## Hf2ZnN (hafnium zinc nitride) (R-3m)
vdW-DF-C09 results
formation enthalpy: -1.2 eV atom⁻¹

## ordered Hg0.4Zn0.6S (R3m)
vdW-DF3-opt1 results
formation enthalpy: -0.6 eV atom⁻¹

## Ge4SnTe5 (R-3m)
PET-MAD-S 1.6 (machine-learned potential) results
formation enthalpy: -0.1 eV atom⁻¹

## MoPtS2Se2 (P-6m2)
DFT-PBEsol results
remark: doubtful: it includes the strain energy of another functional's geometry
formation enthalpy: -0.3 eV atom⁻¹

## ordered AgBSe0.5Te1.5 (C2)
hybrid DFT (HSE06) results
formation enthalpy: 0.0 eV atom⁻¹

## Pb2SnS3 (lead tin sulfide) (Immm)
PET-MAD-S 1.6 (machine-learned potential) results
formation enthalpy: -0.6 eV atom⁻¹

## NbFe2In (Fm-3m)
DFT-PBEsol results
formation enthalpy: 0.0 eV atom⁻¹

## Ba2Zn2O2SeTe (P3m1)
DFT (r2SCAN) results
formation enthalpy: -1.9 eV atom⁻¹

## ScV2N3 (Immm)
hybrid DFT (HSE06) results
remark: doubtful: it includes the strain energy of another functional's geometry
formation enthalpy: -1.3 eV atom⁻¹

## ScPdCu (I4mm)
DFT-PBEsol results
formation enthalpy: -0.6 eV atom⁻¹

## intermetallic Pt5Ga (Cmmm)
r2SCAN+rVV10 results
remark: doubtful: it includes the strain energy of another functional's geometry
formation enthalpy: -0.3 eV atom⁻¹

## Al2In2NSb3 (Pmm2)
r2SCAN+SOC results
formation enthalpy: -0.1 eV atom⁻¹

## TiTa5C3 (titanium tantalum carbide) (R3)
DFT (LDA) results
remark: doubtful: it includes the strain energy of another functional's geometry
formation enthalpy: -0.6 eV atom⁻¹

## V3S2 (vanadium sulfide) (I4/mmm)
r2SCAN+D3(BJ)-ATM results
formation enthalpy: -0.9 eV atom⁻¹

## MgPt2Zn3 (P6/mmm)
rev-vdW-DF2 results
formation enthalpy: -0.5 eV atom⁻¹

## ordered HgSi0.5Ge0.5P0.5As1.5 (P1)
DFT (LDA) results
remark: doubtful: it includes the strain energy of another functional's geometry
formation enthalpy: 0.0 eV atom⁻¹

## ordered GeS0.5Se1.25Te0.25 (P3m1)
HSE06+D3(BJ) results
remark: doubtful: it includes the strain energy of another functional's geometry
formation enthalpy: -0.2 eV atom⁻¹

## ordered YIn1.5Ga1.5Sb4 (P3m1)
PET-OMat-S (machine-learned potential) results
formation enthalpy: -0.2 eV atom⁻¹

## Na3Nb2BiO9 (sodium niobium bismuth oxide) (P-3m1)
optB88-vdW results
formation enthalpy: -2.3 eV atom⁻¹

## Ga2Te2S3 (C2/m)
r2SCAN+rVV10 results
formation enthalpy: -0.4 eV atom⁻¹

## intermetallic IrRhIn2 (Fm-3m)
PET-MAD-S 1.6 (machine-learned potential) results
formation enthalpy: -0.3 eV atom⁻¹

## Zn3AsCl2I (Pm)
DFT-PBEsol results
formation enthalpy: -0.7 eV atom⁻¹

## Sn3HfS7Se (R3m)
PET-OMat-S (machine-learned potential) results
formation enthalpy: -0.6 eV atom⁻¹

## Ni5GeAl (P4/mmm)
TM results
formation enthalpy: -0.2 eV atom⁻¹

## ordered In0.25Al0.5Ga0.25As0.5Sb0.5 (Pm)
r2SCAN+D3(BJ)+SOC results
formation enthalpy: -0.3 eV atom⁻¹

## BeHgMg2Se4 (beryllium mercury magnesium selenide) (R3m)
DFT (r2SCAN) results
formation enthalpy: -0.9 eV atom⁻¹

## TaMo2N (C2/m)
RPA@r2SCAN results
formation enthalpy: -0.4 eV atom⁻¹

## intermetallic W3Hg (Pm-3n)
DFT (LDA) results
remark: doubtful: it includes the strain energy of another functional's geometry
formation enthalpy: 0.5 eV atom⁻¹

## Ga2AlSb3 (Pmm2)
DFT (r2SCAN) results
formation enthalpy: -0.2 eV atom⁻¹

## intermetallic WAl5 (R32)
DFT-PBEsol results
formation enthalpy: -0.1 eV atom⁻¹

## ordered Ga0.8Al0.2P0.8As0.2 (Imm2)
DFT (r2SCAN) results
formation enthalpy: -0.6 eV atom⁻¹

## intermetallic YHfZr (P3m1)
rev-vdW-DF2 results
formation enthalpy: 0.1 eV atom⁻¹